Computed values

optB88-vdW//rev-vdW-DF2 gives the surface reaction CH3NCCH_ads → CH3N_ads + CHC_ads on RuAl(100), Al termination (remark: the same calculation in rev-vdW-DF2 missed its lab check) a reaction barrier measured from the adsorbed reactant of 1.16 eV.
r2SCAN on r2SCAN+rVV10 geometries gives a surface Zr atom (bonded to 6 O, and to S of the adsorbate; 1.3 Å below the adsorbate-free surface's top heavy atom) beside reacted H2S (split into SH (on Zr) and H (on O)) on bare monoclinic ZrO2(-111) (coverage 0.75 per nm²) (remark: other products may be lower) a ground-state Bader charge of Zr of 2.59 e and a final-state Bader charge of Zr, including the core-hole charge of 2.58 e.
PBEsol on rescaled r2SCAN geometries gives O bound to the Mo vacancy in Mo3Al [No. 223] (oxygen with 1 Al and 3 Mo in its coordination shell) (remark: not checked against measurements) a binding energy of interstitial oxygen to the vacancy excluding ZPE (positive for attraction) of 2.19 eV and an Eb(O–vacancy) for interstitial O (positive = bound, incl. r²SCAN ZPE) of 2.23 eV.
HSE06 hybrid DFT gives interstitial Ca in diamond cubic Si [Fd-3m] (in its lowest form at each charge) (remark: the spin is unsure) a P_min (q = 0), lowest principal value of the elastic dipole tensor Pij (P > 0 for expansion) of 10.9 eV, an intermediate principal elastic dipole component, charge 0 (sign convention: positive = expansive) of 10.9 eV and a largest eigenvalue of the defect force-dipole tensor at charge 0 (positive when the defect expands the lattice) of 11.8 eV.
ωB97X-D3(BJ) predicts that gaseous NbO(OMe)3⁻ (doublet, anion of: trimethoxooxoniobium) has a zero-point vibrational energy (ZPVE) of 3.420 eV.
PBE0-D3(BJ) predicts that gaseous TeHI has a r(Te-H) between the central atom and the ligand of 1.660 Å, a r(Te-I) between the central atom and the ligand of 2.687 Å, an IAO partial charge of the central Te atom of 0.12 e and a Bader charge of the central Te atom of 0.40 e.
r2SCAN on HSE06 geometries gives the complex formed by a vacant O site and a substitutional Zr impurity at the Si site in α-quartz silica [No. 154] (q = -1, S = 1/2, approximately C1 symmetry) a summed spin population Σρ(O) of 0.24 electrons, a summed spin population Σρ(Si) of 0.14 electrons and a summed spin population Σρ(Zr) of 0.62 electrons.
CCSD(T)//PBE0-D3(BJ) predicts that the gas-phase reaction TaF5 + SiH4 → TaHF4 + SiH3F (remark: not checked against measurements) has a ΔH_rxn at 298 K of 51.6 kJ mol⁻¹.
r2SCAN meta-GGA gives Y5S7 [No. 12] (r2SCAN-relaxed structure, b < c < a) a mean Fermi velocity vF of 6.03 ×10⁵ m/s.
LAK ΔSCF on r2SCAN geometries gives an O atom (of a hydroxyl; neighbours In at 2.08 Å (which has 4 O), In at 2.15 Å (6 O); H at 0.985 Å; 0.98 Å from the defect) at interstitial H (charge +1; as a hydroxyl; nearest metals Ga at 2.4 Å, In at 2.4 Å, In at 2.7 Å, Zn at 2.8 Å and Zn at 3.0 Å) in a-In–Ga–Zn–O with cation ratio In:Ga:Zn = 2:1:2 (remark: a learned potential made the glass; without the cell's charged background, about 0.2 eV higher per unit of positive charge) a ΔBE(O 1s) relative to the O mean in the defect-free film of 1.23 eV.
transition-state theory on rev-vdW-DF2//r2SCAN+rVV10 predicts that the reaction OH* + PhPO3H2 → C6H6O3P* + H2O (PhPO3H2 = phenylphosphonic acid) on a-Al2O3 slab with 7.2 surface OH per nm² (10 Pa gas pressure, 1.11 nm² cell) (remark: not checked against measurements; one patch of a glass that a learned potential made; the slab has a lower form; with estimated vibrations) has an Arrhenius activation energy of the gaseous product's desorption step, 250 °C of 0.92 eV and a decadic logarithm of the rate constant for release of the gaseous product from the surface in s⁻¹ at 250 °C of 7.6.
PBEsol + Boltzmann transport with a constant mean free path gives δ-gallium [No. 166] (r2SCAN-optimized geometry) (remark: not checked against measurements) a three-axis average of the transverse orbital MR at a field-mean free path product of 100 T nm of 12 %, a three-axis average of the transverse orbital MR at a field-mean free path product of 1000 T nm of 150 %, a relative resistivity change from orbital motion in a longitudinal magnetic field, averaged over three axes at Bℓ = 100 T nm of 6.7 % and a relative resistivity change from orbital motion in a longitudinal magnetic field, averaged over three axes at Bℓ = 1000 T nm of 63 %.